Calculated properties

| compound | system | functional | remark | result |
|---|---|---|---|---|
| 3C-SiC (F-43m) with N on 0.926% of the Si sites (4.5×10²⁰ cm⁻³) | periodic array of neutral dopants, at the undoped r2SCAN lattice, site symmetry 3m, no spin-orbit coupling | TASK on r2SCAN geometries | not checked against measurements | doping-induced shift of the lowest level of the split valence band edge (minority spin) -0.137 eV; spectral weight of the lowest-energy component of the split valence band maximum in the minority-spin channel 20 %; energy of the second-lowest minority-spin VBM-derived level relative to the undoped VBM 0.003 eV; spectral weight of the second-lowest VBM-derived level (minority spin) 65 %; shift on doping of the third-lowest level into which the valence band edge splits (minority spin) 0.486 eV; spectral weight of the third-lowest level into which the valence band edge splits (minority spin) 12 % |
| bismuth-doped InP (F-43m) with a dopant concentration of 6.1×10²⁰ atoms/cm³ (3.12% of the phosphorus replaced) | without spin-orbit coupling, r2SCAN+rVV10 cell size and shape kept as before doping, periodically spaced neutral dopants | r2SCAN | not checked against measurements | doping-induced shift of the lowest sublevel of the split valence band edge -0.574 eV; VBM spectral weight (lowest split component) 10 %; shift of the second-lowest VBM sublevel (doped − undoped) 0.114 eV; spectral weight of the second-lowest sublevel of the split valence band edge 88 % |
| GaN (P63mc) with Cd on 6.25% of the Ga sites (2.7×10²¹ cm⁻³) | periodic array of neutral dopants, at the undoped r2SCAN lattice, no spin-orbit coupling | TASK on r2SCAN geometries | not checked against measurements; its carriers are neither clearly free nor bound; the valence band edge is ill-defined | doping-induced shift of the lowest level of the split valence band edge (minority spin) -0.182 eV; spectral weight of the lowest-energy component of the split valence band maximum in the minority-spin channel 55 %; energy of the second-lowest minority-spin VBM-derived level relative to the undoped VBM 0.657 eV; spectral weight of the second-lowest VBM-derived level (minority spin) 38 % |
| aluminum-doped 3C-SiC (F-43m) with [Al_C] = 4.5×10²⁰ cm⁻³ (0.926% of that sublattice) | periodically repeated neutral dopants, lattice constants fixed at the undoped r2SCAN values, no SOC | r2SCAN | not checked against measurements | energy shift on doping of the lowest component of the split valence band maximum in the majority-spin channel -0.072 eV; spectral weight of the lowest component of the split valence band maximum in the majority-spin channel 87 %; doping-induced shift of the second-lowest level of the split valence band edge (majority spin) 0.924 eV; majority-spin spectral weight carried by the second-lowest level arising from the splitting of the valence band maximum (VBM) 9 % |